the dissociation step CH(a) → C(a) + H(a) on Mo(110) with a pre-existing adlayer of 10.7 O atoms per nm² (supercell area of 1.12 nm²) was studied in optB88-vdW//rev-vdW-DF2 (remark: the same calculation in rev-vdW-DF2 missed its lab check on clean surfaces' barriers; the layer has a lower arrangement that the search missed; the layer rearranges into a higher form than its reference, and a lower one may exist), where its forward activation barrier from the adsorbed reactant equals 1.09 eV and its ΔE_TS relative to the clean surface (gas-phase reference for both) equals 0.40 eV.
cyclo[BBB]* ring opening to BBB* over Ru(10-15) was studied in rev-vdW-DF2 (remark: this method missed its lab check), where its forward activation barrier from the adsorbed reactant equals 0.24 eV.
the reaction SiIN(CH3)2* → N(CH3)2* + SiI* on Si-terminated C54-TiSi2(111) was studied in optB88-vdW//rev-vdW-DF2 (remark: the same calculation in rev-vdW-DF2 missed its lab check), where its forward activation barrier from the adsorbed reactant equals 0.57 eV.
the reaction cyclo[CH(O)CHCHCHCH]* → CHCHCHCHCHO* on Rh(111) was studied in optB88-vdW//rev-vdW-DF2 (remark: the same calculation in rev-vdW-DF2 missed its lab check), where its forward activation barrier from the adsorbed reactant equals 0.67 eV.
the reaction Ti(N(CH3)2)2N* → Ti(N(CH3)2)2* + N* on N/Ti-terminated TiN(100) was studied in optB88-vdW//rev-vdW-DF2 (remark: the same calculation in rev-vdW-DF2 missed its lab check; the program warned about an electronic state), where its forward activation barrier from the adsorbed reactant equals 3.19 eV.
Within RPBE//rev-vdW-DF2, the reaction cyclo[CH2CH2CH2CH2CH2CH2]* → cyclo[CH2CH2CH2CH2CH2CH]* + H* on Ir(111) (remark: the reactant is unbound in this method, so this means little) is found to have a forward activation barrier from the adsorbed reactant of 0.82 eV.
the reaction Mo((CH3)3CN)(N(CH3)2)2* → Mo(N(CH3)2)2* + (CH3)3CN* on Si-terminated Mo3Si(110) was studied in rev-vdW-DF2 (remark: this method missed its lab check), where its forward activation barrier from the adsorbed reactant equals 0.79 eV.
the reaction Al(C2H5)Cl* → AlCl* + C2H5* on Al/Ni-terminated NiAl(110) was studied in r2SCAN+rVV10//rev-vdW-DF2 (remark: the same calculation in rev-vdW-DF2 missed its lab check), where its forward activation barrier from the adsorbed reactant equals 0.66 eV.
the bond scission of adsorbed AlH(CH3)2F that gives AlH(CH3)F* and CH3* on the Al-terminated (100) surface of RuAl was studied in rev-vdW-DF2 (remark: this method missed its lab check; an earlier saddle may be higher), where its forward activation barrier from the adsorbed reactant equals 0.62 eV.
Within rev-vdW-DF2, the reaction CCHNC* → CHC* + CN* on Ni(111) (remark: this method missed its lab check) is found to have a forward activation barrier from the adsorbed reactant of 1.13 eV.
the elementary step SiClOH* → SiOH* + Cl* on Si-terminated MoSi2(10-11) (hexagonal phase) was studied in optB88-vdW//rev-vdW-DF2 (remark: the same calculation in rev-vdW-DF2 missed its lab check), where its forward activation barrier from the adsorbed reactant equals 0.41 eV.
the SiHF* → SiF* + H* step on the Si-terminated IrSi(011) slab (axes b < a < c) was studied in optB88-vdW//rev-vdW-DF2 (remark: the same calculation in rev-vdW-DF2 missed its lab check), where its forward activation barrier from the adsorbed reactant equals 0.59 eV.